{"compound": "Cl₃I₃Rb₂Se", "space_group": "R3m", "system": "at 4 GPa", "method": "PBEsol", "volumetric change [%]": -17.53}
{"compound": "ordered In₀.₄Al₀.₆P₀.₄As₀.₆", "space_group": "R3m", "system": "at 4 GPa", "method": "r²SCAN", "volumetric change [%]": -4.842}
{"compound": "Br₂H₂K₂Sr", "space_group": "P4/mmm", "system": "at 4 GPa", "method": "r2SCAN+D3(BJ)", "volumetric change [%]": -18.35}
{"compound": "ordered W₀.₅Mo₀.₅O₃", "space_group": "P4mm", "system": "at 1.5 GPa", "method": "PBE", "volumetric change [%]": -1.415}